crystal  case  functional  remark  initial-state O 1s binding-energy shift (relative to its element's mean in the defect-free film) [eV]  initial-state O 1s binding-energy shift (relative to the same atom without the defect) [eV]
amorphous Ga-Zn oxide (Ga:Zn = 2:1)  O atom (bonded to 2 Ga and 1 Zn; 2.74 Å from the defect) at an O vacancy holding one H (charge +1; as H on metal; the missing O was bonded to 2 Ga and 1 Zn; nearest metals Ga at 1.8 Å, Zn at 2.0 Å, Ga at 2.5 Å, Zn at 3.1 Å and Ga at 3.3 Å)  r2SCAN  not checked against measurements; a learned potential made the glass; without the cell's charged background, about 0.2 eV higher per unit of positive charge; with the core hole its sign may differ  -0.23  0.00
amorphous InZnO_x (In/Zn = 1/5)  O atom (bonded to 4 Zn; 3.28 Å from the defect) at an O vacancy holding one H (charge +1; as H on metal; the missing O was bonded to 1 In and 4 Zn; nearest metals Zn at 1.8 Å, Zn at 2.2 Å, In at 2.2 Å, Zn at 2.6 Å and Zn at 2.7 Å)  r2SCAN  not checked against measurements; a learned potential made the glass; without the cell's charged background, about 0.2 eV higher per unit of positive charge; with the core hole its sign may differ  -0.33  -0.18
amorphous In-Ga-Zn oxide (In:Ga:Zn = 10:1:1)  O atom (bonded to 3 In; to 4 In without the defect; 3.74 Å from the defect) at interstitial H (charge +1; as a hydroxyl; nearest metals In at 2.6 Å, In at 2.6 Å, Ga at 2.7 Å, In at 3.1 Å and Zn at 3.2 Å)  r2SCAN  not checked against measurements; a learned potential made the glass; without the cell's charged background, about 0.2 eV higher per unit of positive charge; with the core hole its sign may differ  -0.35  -0.05
In-Ga-Zn oxide (amorphous, 3:1:1 metal atomic ratio)  O atom (bonded to 1 In and 2 Ga; 3.30 Å from the defect) at an O vacancy (charge 0; the missing O was bonded to 3 In and 1 Ga; nearest metals Ga at 1.6 Å, In at 1.8 Å, In at 2.4 Å, In at 2.7 Å and In at 3.4 Å)  r2SCAN  not checked against measurements; a learned potential made the glass; with the core hole its sign may differ  0.14  -0.05
amorphous In2O3  O atom (bonded to 3 In; 3.91 Å from the defect) at interstitial H (charge -1; as a hydroxyl; nearest metals In at 2.6 Å, In at 2.6 Å, In at 2.8 Å, In at 2.9 Å and In at 3.0 Å)  r2SCAN  not checked against measurements; a learned potential made the glass; it may ionize in a larger cell; metals trap two of the electrons, and in HSE06 such forms are almost never as stable as charge +1; includes a lasting rearrangement of the glass; without the cell's charged background, about 0.2 eV higher per unit of positive charge; with the core hole its sign may differ  0.22  0.09
amorphous InGaO_x (In/Ga = 1/2)  O atom (bonded to 3 Ga; 3.77 Å from the defect) at interstitial H (charge -1; as H on metal; nearest metals In at 1.9 Å, In at 1.9 Å, Ga at 2.7 Å, Ga at 2.8 Å and Ga at 3.3 Å)  r2SCAN  not checked against measurements; a learned potential made the glass; usually not the lowest form at this charge; without the cell's charged background, about 0.2 eV higher per unit of positive charge; with the core hole its sign may differ  0.71  0.14
In-Ga-Zn oxide (amorphous, 4:1:1 metal atomic ratio)  O atom (bonded to 2 In and 1 Ga; 3.70 Å from the defect) at interstitial H (charge +1; as a hydroxyl; nearest metals In at 2.5 Å, In at 2.6 Å, In at 2.8 Å, Ga at 3.1 Å and In at 3.1 Å)  r2SCAN  not checked against measurements; a learned potential made the glass; without the cell's charged background, about 0.2 eV higher per unit of positive charge; with the core hole its sign may differ  0.35  0.03
amorphous InGaO_x (In/Ga = 3/1)  O atom (bonded to 3 In and 1 Ga; 2.80 Å from the defect) at interstitial H (charge -1; as H on metal; nearest metals Ga at 1.5 Å, In at 2.3 Å, In at 2.5 Å, In at 3.3 Å and Ga at 3.4 Å)  r2SCAN  not checked against measurements; a learned potential made the glass; usually not the lowest form at this charge; includes a lasting rearrangement of the glass; without the cell's charged background, about 0.2 eV higher per unit of positive charge; with the core hole its sign may differ  -0.42  -0.12
low-density amorphous InGaZnO4 (4.75 g/cm³)  O atom (bonded to 1 In and 2 Ga; 2.70 Å from the defect) at an O vacancy (charge 0; the missing O was bonded to 2 Ga and 1 Zn; nearest metals Zn at 1.3 Å, Ga at 1.6 Å, Ga at 1.7 Å, Ga at 3.5 Å and In at 3.8 Å)  r2SCAN  not checked against measurements; a learned potential made the glass; with the core hole its sign may differ  -0.47  0.07
amorphous In-Ga-Zn oxide (In:Ga:Zn = 3:1:2)  O atom (bonded to 1 In, 1 Ga and 1 Zn; to 2 In, 1 Ga and 1 Zn without the defect; 3.10 Å from the defect) at an O vacancy holding two H (charge 0; as two H on metals; the missing O was bonded to 1 In, 1 Ga and 2 Zn; nearest metals Zn at 1.9 Å, Ga at 1.9 Å, Zn at 2.2 Å, In at 2.8 Å and Ga at 3.4 Å)  r2SCAN  not checked against measurements; a learned potential made the glass; with the core hole its sign may differ  -0.20  -0.51
In-Ga-Zn oxide (amorphous, 5:1:3 metal atomic ratio)  O atom (bonded to 3 In and 1 Zn; 3.89 Å from the defect) at interstitial H (charge -1; as a hydroxyl; nearest metals In at 2.5 Å, In at 2.6 Å, In at 2.6 Å, In at 2.7 Å and Zn at 3.4 Å)  r2SCAN  not checked against measurements; a learned potential made the glass; it may ionize in a larger cell; metals trap two of the electrons, and in HSE06 such forms are almost never as stable as charge +1; includes a lasting rearrangement of the glass; without the cell's charged background, about 0.2 eV higher per unit of positive charge; with the core hole its sign may differ  0.15  0.22
amorphous In-Zn oxide (In:Zn = 1:1)  O atom (bonded to 2 In and 2 Zn; 3.95 Å from the defect) at an O vacancy holding two H (charge +2; as one H on metal and a hydroxyl; the missing O was bonded to 2 In and 1 Zn; nearest metals Zn at 1.9 Å, In at 2.0 Å, In at 2.3 Å, In at 3.2 Å and In at 3.4 Å)  r2SCAN  not checked against measurements; a learned potential made the glass; without the cell's charged background, about 0.2 eV higher per unit of positive charge; with the core hole its sign may differ  -0.18  0.05
In-Ga-Zn oxide (amorphous, 2:1:1 metal atomic ratio)  O atom (bonded to 3 In; 2.84 Å from the defect) at an O vacancy holding one H (charge +1; as H on metal; the missing O was bonded to 3 In and 1 Zn; nearest metals Zn at 1.9 Å, In at 2.2 Å, In at 2.4 Å, In at 2.6 Å and In at 3.5 Å)  r2SCAN  not checked against measurements; a learned potential made the glass; without the cell's charged background, about 0.2 eV higher per unit of positive charge; with the core hole its sign may differ  -0.44  0.13
In-Ga-Zn oxide (amorphous, 4:2:3 metal atomic ratio)  O atom (bonded to 2 In and 1 Ga; 3.23 Å from the defect) at an O vacancy holding two H (charge 0; as two H on metals; the missing O was bonded to 4 In; nearest metals In at 2.1 Å, In at 2.2 Å, In at 2.6 Å, In at 2.6 Å and In at 3.3 Å)  r2SCAN  not checked against measurements; a learned potential made the glass; with the core hole its sign may differ  -0.08  -0.13
amorphous GaZnO_x (Ga/Zn = 5/1)  O atom (bonded to 3 Ga; 2.98 Å from the defect) at an O vacancy holding one H (charge +1; as H on metal; the missing O was bonded to 3 Ga; nearest metals Ga at 1.8 Å, Ga at 2.2 Å, Ga at 2.4 Å, Ga at 3.3 Å and Ga at 3.5 Å)  r2SCAN  not checked against measurements; a learned potential made the glass; without the cell's charged background, about 0.2 eV higher per unit of positive charge; with the core hole its sign may differ  0.68  0.01
In-Ga-Zn oxide (amorphous, 2:2:1 metal atomic ratio)  O atom (bonded to 1 In, 1 Ga and 1 Zn; to 1 In, 2 Ga and 1 Zn without the defect; 4.00 Å from the defect) at interstitial H (charge -1; as a hydroxyl; nearest metals Ga at 2.4 Å, In at 2.6 Å, In at 2.7 Å, In at 3.2 Å and In at 3.2 Å)  r2SCAN  not checked against measurements; a learned potential made the glass; metals trap two of the electrons, and in HSE06 such forms are almost never as stable as charge +1; includes a lasting rearrangement of the glass; without the cell's charged background, about 0.2 eV higher per unit of positive charge; with the core hole its sign may differ  -0.20  -0.24